- Al(MeCp) adsorbed on Al-terminated D023-ZrAl3(110): rev-vdW-DF2 minimum adsorbate–surface Al–Zr distance 2.72 Å, shortest Al_ads–Al_surf distance 3.00 Å, longest intra-adsorbate Al-C bond length 2.31 Å, r<sub>max</sub>(C–C), adsorbate-internal bonds 1.50 Å